Q: What does RPA@r2SCAN give for As2Br2SSe (space group Pm)?
A: The AsSeBr–AsSBr mixing energy (P21/m endmembers as reference) is 3.004 meV atom⁻¹.